Calculated properties

We ran Boltzmann equation in r2SCAN on ZrSr6O8 [Fm-3m] and found that its share of the lattice thermal conductivity that is tunnelling between modes in r2SCAN at 300 K is 7.66 %, its ratio of the best direction's lattice thermal conductivity to the worst's at 300 K by the Boltzmann equation in r2SCAN is 1.00, its lattice thermal conductivity in its worst direction at 300 K by the Boltzmann equation in r2SCAN is 4.79 W/(m K), its mean width of the phonons, as a share of their frequency, in r2SCAN at 300 K is 2.9 % and its mean lattice thermal conductivity at 300 K by the Boltzmann equation in r2SCAN is 4.79 W/(m K). When Y4C7 [P2_1/c] is calculated with Boltzmann equation in r2SCAN, the share of the lattice thermal conductivity that is tunnelling between modes in r2SCAN at 300 K is 6.48 % and the mean width of the phonons, as a share of their frequency, in r2SCAN at 300 K is 1.5 %. When Sr3BaO4 [Pm-3m] is calculated with Boltzmann equation in r2SCAN, the share of the lattice thermal conductivity that is tunnelling between modes in r2SCAN at 300 K is 7.60 %, the ratio of the best direction's lattice thermal conductivity to the worst's at 300 K by the Boltzmann equation in r2SCAN is 1.00, the lattice thermal conductivity in its worst direction at 300 K by the Boltzmann equation in r2SCAN is 4.01 W/(m K), the mean width of the phonons, as a share of their frequency, in r2SCAN at 300 K is 5.7 % and the mean lattice thermal conductivity at 300 K by the Boltzmann equation in r2SCAN is 4.01 W/(m K). When YBaSi4N7 [P6_3mc] is calculated with Boltzmann equation in r2SCAN, the share of the lattice thermal conductivity that is tunnelling between modes in r2SCAN at 300 K is 2.49 %, the ratio of the best direction's lattice thermal conductivity to the worst's at 300 K by the Boltzmann equation in r2SCAN is 1.17, the lattice thermal conductivity in its worst direction at 300 K by the Boltzmann equation in r2SCAN is 9.92 W/(m K), the mean width of the phonons, as a share of their frequency, in r2SCAN at 300 K is 0.7 % and the mean lattice thermal conductivity at 300 K by the Boltzmann equation in r2SCAN is 10.47 W/(m K). When Cd6PdO8 [Fm-3m] is calculated with Boltzmann equation in r2SCAN, the share of the lattice thermal conductivity that is tunnelling between modes in r2SCAN at 300 K is 6.85 %, the ratio of the best direction's lattice thermal conductivity to the worst's at 300 K by the Boltzmann equation in r2SCAN is 1.00, the lattice thermal conductivity in its worst direction at 300 K by the Boltzmann equation in r2SCAN is 5.64 W/(m K), the mean width of the phonons, as a share of their frequency, in r2SCAN at 300 K is 4.1 % and the mean lattice thermal conductivity at 300 K by the Boltzmann equation in r2SCAN is 5.64 W/(m K). When Ga3ScN4 [Cm] is calculated with Boltzmann equation in r2SCAN, the share of the lattice thermal conductivity that is tunnelling between modes in r2SCAN at 300 K is 0.18 %, the ratio of the best direction's lattice thermal conductivity to the worst's at 300 K by the Boltzmann equation in r2SCAN is 1.49, the lattice thermal conductivity in its worst direction at 300 K by the Boltzmann equation in r2SCAN is 54.17 W/(m K), the mean width of the phonons, as a share of their frequency, in r2SCAN at 300 K is 0.4 % and the mean lattice thermal conductivity at 300 K by the Boltzmann equation in r2SCAN is 65.87 W/(m K).